At the optB88-vdW level, a two-dimensional crystal of rhombohedral HfZrSnS$_{6}$ (R3) (3-layer-thick film) shows an electron affinity χ of 6.14 eV.
At the r²SCAN level, tetragonal BaMgPF(1 0 0) (P4/nmm) (film 8.6 angstroms in thickness) shows an electron affinity χ of 2.06 eV.
At the DFT-LDA level, the (100) surface of Ca2CdAsBi (Cmc21) (8.9 Å film) shows an electron affinity χ of 3.71 eV.
According to rVV10, a two-dimensional crystal of monoclinic Mg$_{2}$NiBr$_{6}$ (C2/m) (2-layer-thick film) has an electron affinity χ of 5.50 eV.
According to WC, the (110) surface of Al2CS (I-42d) (8.9 Å film) has an electron affinity χ of 4.06 eV.
According to DFT-LDA, monoclinic CuGeSiP$_{3}$(0 1 0) (Cm) (film 7.5 angstroms in thickness) has an electron affinity χ of 5.25 eV.
According to HSE, tetragonal Ag$_{2}$CdSiTe$_{4}$(1 0 0) (I$\bar{4}$2m) (film 15.7 angstroms in thickness) has an electron affinity χ of 4.40 eV.
At the SCAN+rVV10 level, a neutral selenium vacancy defect (VSe) (site 1 of 2) in a sheet of NbSe$_{2}$I$_{2}$ (30-atom host supercell) (remark: doubtful) shows an electron affinity χ of 4.06 eV.